Computed values

Within r2SCAN meta-GGA, LaPtIn (#189) is found to have a magnetic moment of 0.00 μB/atom.